According to rSCAN, Y2SbTe in R3m has a calculated E_gap of 0.0 eV.
At the hybrid DFT (HSE06) level, Mo₂WSi₆ in C222 shows a formation enthalpy of -0.4 eV/atom.
According to DFT (PBEsol), Sr₂PdLiN in P4/mmm (remark: without LO-TO splitting) has a top zone-centre optical mode of 598 cm⁻¹.
At the DFT (PBEsol) level, LaScNi₂Sn₂ in P3̄m1 (pressurized to 2 GPa) shows a lowest q = 0 optical phonon frequency ν_opt (minus sign if imaginary) of 94.54 cm⁻¹.
According to PBEsol+DMFT, CaCo₂Si₂ in I4/mmm has a largest persistent d-electron local moment in the paramagnet of 0.073 μB, a largest instantaneous d-shell magnetic moment of 1.349 μB and an effective mass enhancement of 1.213.
According to r²SCAN-L, GaAlAs2 in P21/m has an atomic volume of 24 Å3/atom.
According to hybrid DFT (HSE06), In₅GaP₄As₂ in P3m1 (remark: doubtful: it includes the strain energy of another functional's geometry) has a formation enthalpy of -0.3 eV/atom.
According to DFT (r2SCAN), CuHg₂BSe₂S₂ in Pmn2₁ (remark: without LO-TO splitting) has a top zone-centre optical mode of 646 cm⁻¹.
According to RPA@r²SCAN, Hf₂MoIn in P4/mmm has a formation enthalpy of -0.2 eV/atom.
At the DFT (PBEsol) level, SnHfO₃ in R3m (initial symmetry R3m) shows a mean electronic dielectric constant ε∞ of 5.823, a zero-frequency electronic refractive index (directional average) of 2.413 and a linear birefringence (e-ray index minus o-ray index) of -0.086.
At the DFT (PBEsol) level, LiAg₂NbS₄ in P4̄2m shows a G_Hill of 10.82 GPa, a Young's modulus E in the Hill approximation of 27.68 GPa, an elastic constant C11 of 66.91 GPa, an elastic constant C12 of 9.52 GPa, an elastic constant C13 of 4.02 GPa and an elastic constant C33 of 32.15 GPa.
According to DFT-LDA, Ga₂AlP₂As in Cm has a lowest q = 0 optical phonon frequency ν_opt (minus sign if imaginary) of 86.92 cm⁻¹.